Calculated properties

compound	system	functional	shortest bond from adsorbate Zr to surface Ru [Å]
Zr(NMe2)4 adsorbed on bare Ru(0001)	intact molecule, surface coverage 0.99 nm^-2	rev-vdW-DF2	2.87